Simulation summary

transition-state theory on rev-vdW-DF2//r2SCAN+rVV10 run on amorphous SiO2 with 4.1 OH per 100 Å² of surface, Mo(CO)6 adsorbed on a full inhibitor layer of benzotriazole (bound by benzotriazole + OH* → C6H4N3* + H2O; 2.1 per nm²), less one molecule per cell,, A = 1.45 nm², P = 10 Pa (remark: not checked against measurements; one patch of a glass that a learned potential made; the reference layer relaxed to a lower form; the slab has a lower form; with estimated vibrations) finished: log10 of the equilibrium fractional coverage by the intact molecule, ignoring reactions (250 °C) = -8.6